First-principles data

PBEsol predicts that Pt_Ru in LaRu4Y (F-43m, cubic) (1 in 16) has a DOS near E_F (about ±0.4 eV) of 1.262 states/eV per atom.
LDA predicts that a neutral Se vacancy in a sheet of SiSbSe3 (30-atom cell) (remark: doubtful) has a VBM depth below vacuum of 5.2 eV.
BEEF-vdW predicts that AuSbSn2(11-20) (R3m, rhombohedral) (6.2 Å film) (remark: doubtful: it includes the strain energy of another functional's geometry) has a surface energy σ of 0.4 J/m².
r2SCAN predicts that neutral Va_Sn in Sb3Sc10Sn3 (P-62m, hexagonal) (32-atom cell, from the pure elements) has a ΔE_f of 3.6 eV.
PBEsol gives NiPd3Zn2(0 1 0) (Cmmm, orthorhombic) (19.0 Å film) a DOS near E_F (about ±0.2 eV) of 0.754 states/eV per atom and a largest local magnetic moment (spin contribution) of 0.314 μB.
r2SCAN+rVV10 predicts that the (110) surface of TiW4 (I4/m) (5.0 Å film) has a DOS near E_F (about ±0.2 eV) of 0.871 states/eV per atom.
r2SCAN predicts that spinel MnFe2O4 (Fd-3m) has a lattice constant a of 8.572 Å. In experiments on MnFe2O4 (Fd-3m), a = 8.52 Å (spinel, 298 K).
SCAN+rVV10 gives N6WZr3 (Cmc21, orthorhombic) a calculated band gap of 2.0 eV.
rev-vdW-DF2 predicts that AlCl6Sc (R3, rhombohedral) has a cell volume per atom of 24 Å^3/atom.
r2SCAN predicts that HfRhRuZr(1 1 0) (F-43m, cubic) (6.9 Å film) has an electron work function of 4.2 eV.
OFR2 gives W_Nb in NbPd2 (Immm, orthorhombic) (11.1% W) a DOS near E_F (about ±0.4 eV) of 0.624 states/eV per atom.
PET-MAD-S 1.6 (machine-learned potential) gives Ba2Ca7Se3Te6 (Cm) a compression modulus of 41 GPa.